Simulation summary

According to RPBE, an ordered alloy with aluminum at a site fraction x = 1/8 on the titanium sublattice of titanium(III) nitride (TiN) (Fm-3m) (neutral Ti7AlN8 cell of symmetry Fm-3m) has an average cell edge a reduced to the host unit cell of 4.255 Å.